According to PBE+D3(BJ), a sheet of VTeSe has an a of 3.420 Å, an average nearest-neighbor distance of 2.558 Å and a separation of the outermost nuclei along the surface normal of 3.354 Å.
At the PBE+D3(BJ) level, MoS2Se2W (space group P-6m2, No. 187) (4/4 SL) shows a C33 of 68.58 GPa, a C44 of 21.91 GPa and an isotropic Poisson ratio (VRH) of 0.203.
At the PBE+SOC level, GeMoSi (space group I4mm, No. 107) shows an electronic DOS in a window of about ±0.4 eV centered on the Fermi energy of 0.178 states/eV per atom.
According to PBEsol, Li2TaNbO6 (space group R3) has an average volume per atom of 10.5 Å3/atom.
According to r2SCAN, YAgSn intermetallic (space group P6_3mc, No. 186) has an average volume per atom of 23.8 Å3/atom.
According to LDA, CNNbZr (space group P4/nmm, No. 129) (2/2 SL) has a calculated Eg of 0.00 eV.
According to PBEsol, cubic O3SrTa has a calculated Eg of 0.00 eV.
At the r2SCAN level, SrPdPt intermetallic (space group P-4m2, No. 115) (2/2 SL) shows a formation energy of -0.81 eV/atom.
At the PBEsol0 level, an atomically thin sheet of tungsten disulfide (parallel bilayer, S-on-S stacking) shows a calculated Eg of 2.90 eV.
According to PBEsol, zinc mercury sulfide (ZnHgS2) (space group P3m1, No. 156) has a hole effective mass (harmonic mean over directions) of 0.186 m_0.
At the r2SCAN level, SrCa intermetallic (space group Pmmm, No. 47) (3/3 SL) shows an electronic DOS in a window of about ±0.4 eV centered on the Fermi energy of 1.066 states/eV per atom.
At the PBEsol level, hafnium tungsten nitride (HfWN2) (space group P-6m2, No. 187) shows an electronic DOS in a window of about ±0.4 eV centered on the Fermi energy of 0.195 states/eV per atom.
According to MACE-MPA-0+D3(BJ) (machine-learned potential), an atomically thin sheet of GaInSeTe (untwisted bilayer, Se facing a hollow of the other layer) has a bilayer binding energy of 0.358 J/m^2.
At the PET-OMat-S (machine-learned potential) level, Ge3Pd4Si (space group Pm, No. 6) shows a formation energy of -0.46 eV/atom.
According to PBE, YScIn intermetallic (space group P3m1, No. 156) (2/2 SL) (remark: doubtful) has an electronic DOS in a window of about ±0.4 eV centered on the Fermi energy of 1.113 states/eV per atom.
According to rSCAN, platinum (space group Fm-3m, No. 225) (remark: doubtful) has an electronic DOS in a window of about ±0.4 eV centered on the Fermi energy of 1.476 states/eV per atom.
According to PET-OMat-S (machine-learned potential), Ba2Se3Sr2Te (space group P4/mmm, No. 123) (1/1 SL) has an average volume per atom of 36.3 Å3/atom.
At the PBE level, NiIr (space group Pmmn) (2 + 2 superlattice) shows a mean nearest-neighbour (NN) distance of nickel for a coordination number of 12 of 2.621 Å.
According to PET-OMAD-S (machine-learned potential), CHf2NTi2 (space group P2, No. 3) (2/2 SL) has a formation energy of -1.02 eV/atom.
According to r2SCAN, Cd2SSe2Sn2Te (space group Pmm2, No. 25) (2/2 SL) (remark: doubtful: the cells may differ in a second way, such as a distortion that only some of them made, so their differences needn't come from the stated change) has a mean nearest-neighbour (NN) distance of tin for a coordination number of 6 of 3.002 Å and a mean nearest-neighbour (NN) distance of cadmium for a coordination number of 6 of 2.917 Å.
At the PBE+D3(BJ) level, HfS2SeTeZr (space group P3m1, No. 156) (2/2 SL) (remark: doubtful) shows a c-axis length of 24.25 Å.
According to PBEsol, CsKNa2Au4 intermetallic (space group Pmmm, No. 47) (1/1 SL) has an average volume per atom of 25.8 Å3/atom.
According to r2SCAN, CuTaO3 (space group R-3c) has an average volume per atom of 11.0 Å3/atom.
According to MACE-MPA-0 (machine-learned potential), Pt2NiPdSi4 (space group Pm) (1 + 1 superlattice) has an average volume per atom of 14.3 Å3/atom.
According to HSE06@PBE, an atomically thin sheet of Sb2SeTe2 (two monolayers stacked with a 180° twist, tellurium above selenium) (remark: doubtful) has an electron affinity (EA) of 4.74 eV.
According to LDA, Ta2MoCo intermetallic (space group Fm-3m, No. 225) has a net spin moment of 0.18 μB/atom.
At the PET-MAD-S 1.6 (machine-learned potential) level, CHf2N (space group P-6m2, No. 187) shows an average volume per atom of 12.1 Å3/atom.
At the LDA level, zirconium tetrabromide (space group P2/c, No. 13) (remark: doubtful) shows a hole effective mass (harmonic mean over directions) of 0.968 m_0.
At the HSEsol level, an atomically thin sheet of PbSb2Te4 (two monolayers in the same orientation, tellurium above antimony) shows a calculated Eg (direct) of 0.738 eV.
At the LDA level, a sheet of MoS2 (two layers, turned 180°, S over a hollow) shows an electron affinity (EA) of 4.26 eV.
At the PBE+D3(BJ) level, an atomically thin sheet of SSeW shows an a of 3.220 Å, an average nearest-neighbor distance of 2.455 Å and a separation of the outermost nuclei along the surface normal of 3.264 Å.
At the rev-vdW-DF2 level, FeB-type TiSi (space group Pnma) shows an electronic DOS in a window of about ±0.4 eV centered on the Fermi energy of 0.420 states/eV per atom.